DFT results

- CoNi2Cu2 (No. 164), (0001) slab, 10.2 Å film: PBEsol net magnetic moment 0.55 μB/atom
- BaPd2Sb2 (No. 129), Bi substituting for Sb (Bi_Sb) (4-fold site), 1 in 12: optB88-vdW (remark: doubtful: it includes the strain energy of another functional's geometry) substitution energy 0.27 eV
- V4W3 (No. 139): HISS density of states within about 0.4 eV of the Fermi level 0.821 states/eV per atom
- Mg2B (No. 12), P substituting for B (P_B), 1 in 18: LDA (remark: doubtful: it includes the strain energy of another functional's geometry) substitution energy -0.14 eV